Calculated properties

Formula & Case & Functional & Remark & Result \\
\hline
hydrogen-passivated Si$_{0.5}$Ge$_{0.5}$(100)-2×1 surface with a single H bonded to every dimer atom & etch step (*Si)SiH3 → *SiH + SiH2(g) (SiH2 leaving; once the site has reacted with 2 H2), at the Si initially bonded to H at 1.48, 1.49 and 1.49 Å and to Si at 2.35 Å, breaking its 1.48 Å and 2.35 Å bonds, 1.22 nm² cell & HSE06-D3(BJ)//r2SCAN+rVV10 with a ωB97M-V cluster correction & r2SCAN+rVV10 missed its lab check on barriers; a lower path may exist; may include the relief of strain in an etched pit; no saddle was found; one random arrangement of the alloy & activation barrier 2.59 eV \\
gaseous Sc(OEt)3 & name: triethoxoscandium & binary-encounter-Bethe (BEB) theory on Hartree-Fock orbitals with an ωB97M-V threshold & not checked against measurements & total electron-impact ionization cross section Q$_{ion}$(70 eV) 23.7 Å²; total electron-impact ionization cross section Q$_{ion}$(100 eV) 23.6 Å²; total electron-impact ionization cross section Q$_{ion}$(200 eV) 19.3 Å²; total electron-impact ionization cross section Q$_{ion}$(500 eV) 11.6 Å²; total electron-impact ionization cross section Q$_{ion}$(1000 eV) 7.13 Å² \\
amorphous In-Ga-Zn oxide (In:Ga:Zn = 3:2:1) & O atom (bonded to 2 In, 1 Ga and 1 Zn; to 1 In, 1 Ga and 2 Zn without the defect; 3.52 Å from the defect) at interstitial H (charge -1; as a hydroxyl; nearest metals Ga at 2.4 Å, In at 2.8 Å, Zn at 2.9 Å, Zn at 3.0 Å and Ga at 3.6 Å) & r2SCAN & not checked against measurements; a learned potential made the glass; it may ionize in a larger cell; metals trap two of the electrons, and in HSE06 such forms are almost never as stable as charge +1; includes a lasting rearrangement of the glass; without the cell's charged background, about 0.2 eV higher per unit of positive charge; with the core hole its sign may differ & O 1s binding energy shift without final-state effects, relative to the O average in the defect-free film -0.06 eV; initial-state contribution to the O 1s binding energy shift, referenced to the same atom with no defect present -0.29 eV \\
cuprite (Cu$_2$O) & Zn-H pair (Zn$_\text{Cu}$–H$_\text{i}$), minimum-energy configuration at every charge state & DD-r2SCAN & the supercell may bias an open shell's anisotropy; not checked against measurements & lowest principal value of the defect elastic dipole, q = -1, Fermi energy at the valence-band maximum (expansion positive) -6.6 eV; intermediate principal value of the elastic dipole tensor (positive = expansive) for charge state -1, Fermi level at the VBM -4.6 eV; maximum eigenvalue of the elastic dipole tensor P$_{ij}$ for q = -1 and E$_F$ = E$_{VBM}$ (positive = expansive) -1.4 eV \\